r2SCAN predicts that brannerite-type ZnV2O6 has an electron effective mass along the b axis of 2.0 m_e, an electron effective mass at 9° from the a axis of 5.2 m_e and an electron effective mass at 9° from the normal to the ab plane of 13 m_e. r2SCAN predicts that Gd2PuO6 (Immm, orthorhombic) has an electron effective mass along the b axis of 2.1 m_e, an effective electron mass in the a direction of 2.3 m_e and an electron effective mass along c of 2.5 m_e. r²SCAN+U predicts that MgInCrO4 (P4122, tetragonal) has a m_e* (∥ ab) of 0.41 m_e and an electron effective mass along c of 0.40 m_e. r²SCAN+rVV10 gives Ba2In5As5 (Pnma) an electron effective mass along the b axis of 0.16 m_e, an electron effective mass along c of 0.31 m_e and an effective electron mass in the a direction of 1.3 m_e. r2SCAN gives BaVAsO6 (P312, trigonal) a m_e* (∥ ab) of 0.91 m_e and an electron effective mass along c of 6.7 m_e. r2SCAN predicts that Na3CuH4 (Pmn21) has an electron effective mass along c of 0.50 m_e, an effective electron mass in the a direction of 0.63 m_e and an electron effective mass along the b axis of 1.6 m_e. r²SCAN+rVV10 gives CsCdBrCl2 (P4/mmm, tetragonal) a m_e* (∥ ab) of 0.27 m_e and an electron effective mass along c of 0.23 m_e. r²SCAN+U gives BaTi8O16 (C2/c, monoclinic) an electron effective mass along the b axis of 4.1 m_e, an electron effective mass at 15° from the a axis of 9.6 m_e and an electron effective mass at 15° from the normal to the ab plane of 37 m_e.